DFT results

At the optB88-vdW//rev-vdW-DF2 level, the reaction Ru(PhEt)(chd)* → Ru(PhEt)* + chd* on Ru(0001) precovered with 1.3 PhEt per nm² (1.59 nm² cell, PhEt: ethylbenzene, chd: 1,3-cyclohexadiene) (remark: the same calculation in rev-vdW-DF2 missed its lab check on clean surfaces' barriers; the path may rise further; only an estimate, as no saddle converged) shows an Ea from the adsorbed reactant of 0.91 eV.
According to optB88-vdW//rev-vdW-DF2, H loss from SiH2OCH(CH2N(CH3)2)(CH3)* to give SiHOCH(CH2N(CH3)2)(CH3)* + H* on the Ni/Si-terminated (111) facet of NiSi (remark: the same calculation in rev-vdW-DF2 missed its lab check; the barrier may be too low, as DFT didn't follow the whole path) has an Ea from the adsorbed reactant of 0.36 eV.
At the rev-vdW-DF2 level, the reaction Co(Me-amd)2* → Co(CH3NC(CH2)NCH3)(Me-amd)* + H* on Si-terminated CoSi2(111) (Me-amd: N,N'-dimethylacetamidinate) (remark: this method missed its lab check) shows an Ea from the adsorbed reactant of 0.68 eV and an apparent activation energy relative to the gas-phase reactant of -3.42 eV.
According to optB88-vdW//rev-vdW-DF2, the decomposition of surface-bound H2 to 2 surface-bound hydrogen atoms on the Mo(321) facet (remark: the same calculation in rev-vdW-DF2 missed its lab check; it probably has a faster way to split) has an Ea from the adsorbed reactant of 0.05 eV and an apparent activation energy relative to the gas-phase reactant of -0.35 eV.
According to rev-vdW-DF2, the reaction B2* → 2 B* on Ni-terminated δ-Ni2Si(100) (axes b < a < c) (remark: this method missed its lab check; the saddle has no imaginary mode on a rigid slab; the surface itself rearranges) has an Ea from the adsorbed reactant of 0.41 eV.
At the rev-vdW-DF2 level, surface decomposition of SiHI2* to SiI2* + H* on the Si termination of TiSi2(111) in the C54 phase (remark: this method missed its lab check) shows an Ea from the adsorbed reactant of 0.31 eV.
According to rev-vdW-DF2, WO2(ads) → WO(ads) + O(ads) on the W(110) surface (remark: this method missed its lab check) has an Ea from the adsorbed reactant of 0.91 eV and an apparent activation energy relative to the gas-phase reactant of -5.51 eV.
According to RPBE//rev-vdW-DF2, CCHCHCHC(ads) → CCHCCHC(ads) + H(ads) on the Co(0001) surface has an Ea from the adsorbed reactant of 1.53 eV.
According to rev-vdW-DF2, the reaction CO* → C* + O* on Sc/Si-terminated ScSi(010) (axes c < a < b) (remark: this method missed its lab check; the program warned about an electronic state) has an Ea from the adsorbed reactant of 0.64 eV and an apparent activation energy relative to the gas-phase reactant of -1.03 eV.
At the RPBE//rev-vdW-DF2 level, the reaction HCO* → CO* + H* on Al-terminated Al3Ti(110) shows an Ea from the adsorbed reactant of 0.42 eV.
According to r2SCAN+rVV10//rev-vdW-DF2, CH3O(ads) → HCHO(ads) + H(ads) on the Cu(111) surface (remark: the same calculation in rev-vdW-DF2 missed its lab check) has an Ea from the adsorbed reactant of 1.33 eV.
At the r2SCAN+rVV10//rev-vdW-DF2 level, CH3NCH* → CH3NC* + H* on the Mo/N-terminated β-Mo2N(001) surface (remark: the same calculation in rev-vdW-DF2 missed its lab check) shows an Ea from the adsorbed reactant of 0.52 eV.
According to r2SCAN+rVV10//rev-vdW-DF2, dissociation of H from adsorbed SiHOC(CF3)(CHC(CF3)(O)), leaving SiOC(CF3)(CHC(CF3)(O))* with H* also adsorbed, at Ir(211) (remark: the same calculation in rev-vdW-DF2 missed its lab check; the saddle has no imaginary mode on a rigid slab; the saddle is mainly another motion than the bond's breaking) has an Ea from the adsorbed reactant of 0.00 eV.
According to rev-vdW-DF2, the reaction Al(C2H5)2(Cp)* → Al(C2H5)(Cp)* + C2H5* on Al/Ni-terminated NiAl(110) (remark: this method missed its lab check) has an Ea from the adsorbed reactant of 0.34 eV and an apparent activation energy relative to the gas-phase reactant of -1.01 eV.
According to rev-vdW-DF2, the reaction Ta((CH3)3CN)(N(CH3)2)3* → Ta((CH3)3CN)(N(CH3)2)2* + N(CH3)2* on N-terminated ε-TaN(10-11) (remark: this method missed its lab check) has an Ea from the adsorbed reactant of 0.05 eV and an apparent activation energy relative to the gas-phase reactant of -3.98 eV.
According to RPBE//rev-vdW-DF2, the elementary step chain-C6* → 2 CCC* over Rh(211) (chain-C6: a chain of bare carbon atoms) has an Ea from the adsorbed reactant of 1.41 eV.
According to rev-vdW-DF2, the reaction cyclo[CH(SiCl3)CHCHCHCH]* → (Cp)* + SiCl3* on Si-terminated hexagonal MoSi2(10-11) (remark: this method missed its lab check) has an Ea from the adsorbed reactant of 1.85 eV and an apparent activation energy relative to the gas-phase reactant of 0.47 eV.
According to r2SCAN+rVV10//rev-vdW-DF2, the reaction Ti(N(CH3)2)2Cl2* → Ti(CH3NCH2)(N(CH3)2)Cl2* + H* on Al-terminated γ-TiAl(110) (remark: the same calculation in rev-vdW-DF2 missed its lab check; the slab's lower magnetic state isn't used) has an Ea from the adsorbed reactant of 1.41 eV and an apparent activation energy relative to the gas-phase reactant of -1.10 eV.
According to optB88-vdW//rev-vdW-DF2, the reaction Ti(CH3CH(CH3)O)* → Ti(CH3C(CH3)O)* + H* on N/Ti-terminated TiN(100) (remark: the same calculation in rev-vdW-DF2 missed its lab check; the barrier may be too low, as DFT didn't follow the whole path; the top lies below the separated reactants or products) has an Ea from the adsorbed reactant of 0.76 eV.
At the rev-vdW-DF2 level, CHCN(ads) → CH(ads) + CN(ads) on RuAl(100) with Al termination (remark: this method missed its lab check) shows an Ea from the adsorbed reactant of 1.95 eV.
According to RPBE//rev-vdW-DF2, Co–ligand bond breaking in Co(CH3N(CH3)CH2CHN(CH3)CH3)Cl2* to produce CoCl2* + CH3N(CH3)CH2CHN(CH3)CH3* on the Al/Co-terminated CoAl(110) slab (remark: may include the slab's own magnetism; the barrier may be far too high, as the path may not begin at the reactant's lowest pose) has an Ea from the adsorbed reactant of 1.35 eV.
At the optB88-vdW//rev-vdW-DF2 level, the reaction Al(N(CH3)2)(iPr-amd)* → Al(iPr-amd)* + N(CH3)2* on Al-terminated θ-CuAl2(001) (iPr-amd: N,N'-diisopropylacetamidinate) (remark: the same calculation in rev-vdW-DF2 missed its lab check) shows an Ea from the adsorbed reactant of 1.05 eV.
According to rev-vdW-DF2, CHCHCHCHC(ads) → CHCCHCHC(ads) + H(ads) on the Ni(111) surface (remark: this method missed its lab check) has an Ea from the adsorbed reactant of 0.75 eV.
According to r2SCAN+rVV10//rev-vdW-DF2, SiCl2N(C(CH3)(NCH(CH3)2))(CH(CH3)2)* → SiClN(C(CH3)(NCH(CH3)2))(CH(CH3)2)* + Cl* on Si-terminated NiSi2(111) (remark: the same calculation in rev-vdW-DF2 missed its lab check) has an Ea from the adsorbed reactant of 0.34 eV.
According to r2SCAN+rVV10//rev-vdW-DF2, the reaction SiOH* → OH* + Si* on Si-terminated Mo3Si(110) (remark: the same calculation in rev-vdW-DF2 missed its lab check) has an Ea from the adsorbed reactant of 0.55 eV.
At the rev-vdW-DF2 level, the reaction Al(CH3)2F* → Al(CH3)F* + CH3* on Al-terminated Al3Ta(110) (remark: this method missed its lab check; the saddle has no imaginary mode on a rigid slab) shows an Ea from the adsorbed reactant of 0.47 eV and an apparent activation energy relative to the gas-phase reactant of -1.08 eV.